We ran r²SCAN, Reuss's bound at 300 K on cubic titanium carbide and found that its Reuss bulk modulus at 300 K by r2SCAN is 253.9 GPa. Measurements on TiC (Fm-3m) find a bulk modulus of 254 GPa.
When tetragonal Ge2 Ni2 Pr1 (I4/mmm, tetragonal) is calculated with r²SCAN, Reuss's bound at 300 K, the Reuss bulk modulus at 300 K by r2SCAN is 112 GPa.
We ran r²SCAN, Reuss's bound at 300 K on pyrite-type nickel diphosphide and found that its Reuss bulk modulus at 300 K by r2SCAN is 150.3 GPa.
We ran r²SCAN, Reuss's bound at 300 K on monoclinic Ba2 K1 Lu1 O8 Si2 (C2/c, monoclinic) and found that its Reuss bulk modulus at 300 K by r2SCAN is 83.1 GPa.
We ran r²SCAN, Reuss's bound at 300 K on cubic Si1 Sn3 (F$\bar{4}$3m, cubic) and found that its Reuss bulk modulus at 300 K by r2SCAN is 49 GPa.
We ran r²SCAN, Reuss's bound at 300 K on MgPd6SnB (F-43m) and found that its Reuss bulk modulus at 300 K by r2SCAN is 147.4 GPa.
When tetragonal Al1 Re1 W1 (P4/nmm, tetragonal) is calculated with r²SCAN, Reuss's bound at 300 K, the Reuss bulk modulus at 300 K by r2SCAN is 254.4 GPa.
When monoclinic B4 Ni5 Pr2 (C2/m, monoclinic) is calculated with r²SCAN, Reuss's bound at 300 K, the Reuss bulk modulus at 300 K by r2SCAN is 145.4 GPa.
We ran r²SCAN, Reuss's bound at 300 K on tetragonal Cd1 H1 Sb1 Sr1 (P4/nmm, tetragonal) and found that its Reuss bulk modulus at 300 K by r2SCAN is 33 GPa.
We ran r²SCAN, Reuss's bound at 300 K on Hf2Zr3Ir3N (P63/mcm) and found that its Reuss bulk modulus at 300 K by r2SCAN is 190.2 GPa.
We ran r²SCAN, Reuss's bound at 300 K on hexagonal Br1 Cl1 Sr1 (P$\bar{6}$2m, hexagonal) and found that its Reuss bulk modulus at 300 K by r2SCAN is 35 GPa.
We ran r²SCAN, Reuss's bound at 300 K on cubic In1 La1 Li2 (Fm$\bar{3}$m, cubic) and found that its Reuss bulk modulus at 300 K by r2SCAN is 37.6 GPa.